Q: What does RPBE ΔSCF on r2SCAN+rVV10 geometries give for a surface Ir atom (bonded to 9 Ir, and to Cl and Ti of the adsorbate; 0.1 Å above the adsorbate-free surface's top heavy atom; one of 2 alike) beside the adsorbed product of the step TiCl4 → TiCl3* + Cl* on bare Ir(111) (coverage 0.98 per nm²) (remark: its lab check passed, but had no case like this; the product may have lower forms)?
A: The Ir 4f7/2 binding energy (referenced to the Fermi level, calibrated to one measured line) is 60.46 eV and the iridium 4f7/2 core-electron binding energy shift (ΔCEBE) from the same level in the substrate is -0.35 eV.